First-principles data

crystal	symmetry	case	functional	result
monoclinic PtV2S6	C2/m	at 6 GPa	r2SCAN+D3(BJ)	longest V bond length in the first coordination shell 2.442 angstrom; dilatation ΔV/V -9.111 %
monoclinic K3Tl3H4F2	C2	-	GGA-PBEsol	theoretical band gap E_g 0.0 eV